Computed values

Ag3BiTe4 in P2/m, (111) surface
functional: r2SCAN+rVV10
work function φ: 5.03 eV

CaCu3S3 in R-3, (0001) surface
functional: DFT-r2SCAN
work function φ: 5.17 eV

ZrTiSb in I4/mmm, (110) surface
functional: DFT-r2SCAN
work function φ: 3.23 eV

YSc₂Mg₂ in Cmcm, (0 0 1) facet
functional: DFT-r2SCAN
work function φ: 3.70 eV